Computed values

Compound, Symmetry, Case, Method, Electron affinity (EA) [eV]
magnesium telluride(100) surface, P4₂/mnm, "outermost layer Mg, subsurface Te, from the bulk band edges", HSE06, 3.33